Simulation summary

## oxygen vacancy (V_O) close to the interface between amorphous Al₂O₃ and amorphous SiO₂, site in the amorphous SiO₂ film, 5.9 Å off interface 2, CN = 2 (Si)
HISS results
remark: one site in one model; not converged with the cell's size; the same calculation in HSE06 missed its lab check
(+2/0) charge transition level above the VBM of amorphous Al₂O₃: 2.49 eV